otherwise H-covered Si(110), band of the Si-H stretch of SiH bonded to three Si (2 modes per cell) beside the reacting site before the step Si2H6(g) → SiH3* + SiH3* (at two bonded surface atoms (bare Ge and bare Ge)), 1.3 nm² cell
functional: r2SCAN+rVV10
remark: not checked against measurements
IR intensity per cell with the field normal to the surface: 21 km/mol

Q³ α-cristobalite SiO2(101) surface (4.9 SiOH nm⁻²), band of the antisymmetric deformation of CH3 bonded to Si (6 modes per cell) at the reacting site before the step O-SiMe3* + AlCl3 → O-AlCl2* + SiMe3Cl (earlier: SiMe3(NMe2) binds at O-H and loses NMe2 as HNMe2), simulation cell of 1.6 nm²
functional: PBEsol
remark: not checked against measurements; rough, from few k-points
infrared intensity per cell, sum of the two in-plane polarizations: 6.5 km/mol

β-Si3N4(0001) with NH2 and NH coverages of 6.0 and 6.0 nm⁻², band of the scissor of NH2 bonded to Si (one mode per cell) at the reacting site after the step N-HfCl3* + N2H4 → N-HfCl2(NHNH2)* + HCl (earlier: HfCl4 binds at N-H and loses Cl as HCl), simulation cell of 1.5 nm²
functional: PBEsol
remark: not checked against measurements; the product may have lower forms
IR intensity per cell with the field normal to the surface: 13 km/mol

bare Ir(111), band of the wag of CH2 bonded to C and Ir (mixed with the rock of CH3 bonded to C; one mode per cell) at the reacting site after the step ZnEt2 → ZnEt* + Et*, 1.0 nm² cell
functional: PBEsol
remark: not checked against measurements; the product may have lower forms
IR intensity per cell with the field normal to the surface: 23 km/mol

amorphous InGaZnO4 with 6.9 OH per nm², band of the bend of OH bonded to two Zn (mixed with the bend of OH bonded to Ga; the higher in wavenumber of 2 such; one mode per cell) at the reacting site before the step O-SiH3* + H2O → O-SiH2(OH)* + H2 (earlier: SiH3(NiPr2) binds at O-H and loses NiPr2 as HNiPr2), 1.2 nm² cell
functional: PBEsol
remark: not checked against measurements; one small patch, and a learned potential made the glass; rough, from few k-points
infrared intensity per cell, sum of the two in-plane polarizations: 400 km/mol

clean Ru(0001), band of the rock of CH3 bonded to N (mixed with the antisymmetric N-C stretch of CH3 bonded to N; the 3rd highest in wavenumber of 3 such; 2 modes per cell) at the reacting site before the step NMe2* + H* → HNMe2 (earlier: HNMe2 dissociates at a bond to H), simulation cell of 1.0 nm²
functional: PBEsol
remark: not checked against measurements
IR intensity per cell with the field normal to the surface: 0.0 km/mol